First-principles data

According to TM, Nb incorporated on the Zr sublattice (Nb_Zr) (3-fold site) in ZrMoCN (P3) (1 in 9) (remark: doubtful: it includes the strain energy of another functional's geometry) has a substitution energy E_sub of 0.27 eV. According to r2SCAN+D3(BJ), Ba incorporated on the Ca sublattice (Ba_Ca) in Ca2Cu3O5 (Cmmm) (1 in 8) has a substitution energy E_sub of 1.21 eV. According to vdW-DF3-opt2, Sb incorporated on the Te sublattice (Sb_Te) in HfTaSe3Te (P3m1) (1 in 4) (remark: doubtful: it includes the strain energy of another functional's geometry) has a substitution energy E_sub of 0.83 eV. According to r²SCAN, Sb incorporated on the Si sublattice (Sb_Si) (site 3 of 5) in Sn6GeSi5 (Pm) (1 in 10) has a substitution energy E_sub of 0.29 eV. At the HSE06 level, Sn incorporated on the Al sublattice (Sn_Al) in RhGa4Al (I4/mcm) (1 in 4) (remark: doubtful) shows a substitution energy E_sub of 0.97 eV. According to HSE06, La incorporated on the Y sublattice (La_Y) (site 2 of 3) in Y3Sc2InN6 (Cm) (1 in 6) (remark: doubtful: it includes the strain energy of another functional's geometry) has a substitution energy E_sub of 1.73 eV. At the PET-MAD-S 1.6 (machine-learned potential) level, Cu incorporated on the Zn sublattice (Cu_Zn) (site 6 of 7) in ordered Cd0.125Zn0.875Te (Cm) (1 in 21) shows a substitution energy E_sub of 1.19 eV. At the PBEsol level, Cd incorporated on the Mo sublattice (Cd_Mo) in D019 MoCo3 (1 in 6) shows a substitution energy E_sub of 2.29 eV. At the r²SCAN level, Ru incorporated on the Os sublattice (Ru_Os) in alpha-OsP4 (1 in 6) shows a substitution energy E_sub of -0.32 eV. According to PET-OMAD-S (machine-learned potential), B substituting for Si (site 3 of 5) in Sn3Si5Ge8 (Pm) (1 in 10) has a substitution energy E_sub of 0.93 eV. According to PBEsol, Cl incorporated on the O sublattice (Cl_O) in SrLa2AlO (P2/m) (1 in 6) has a substitution energy E_sub of 3.56 eV. At the r²SCAN level, Cd incorporated on the Au sublattice (Cd_Au) in La2Ni4AuSb3 (P-4m2) (1 in 4) shows a substitution energy E_sub of 0.27 eV. According to rev-vdW-DF2, Li incorporated on the Cu sublattice (Li_Cu) (6-fold site) in Ni3Cu3S8 (R-3m) (1 in 6) (remark: doubtful: it includes the strain energy of another functional's geometry) has a substitution energy E_sub of -0.90 eV. At the LDA level, Si substituting for Bi in GeBi2Te4 (R-3m) (1 in 8) (remark: doubtful: it includes the strain energy of another functional's geometry) shows a substitution energy E_sub of 0.84 eV. At the r²SCAN level, Cr incorporated on the vanadium sublattice (Cr_V) in VPt3 (Pm-3m) (1 in 8) shows a substitution energy E_sub of 0.57 eV. According to r²SCAN, Ga incorporated on the Zn sublattice (Ga_Zn) (12-fold site) in Sc2Cu2Zn3 (C2/m) (1 in 12) has a substitution energy E_sub of -0.34 eV.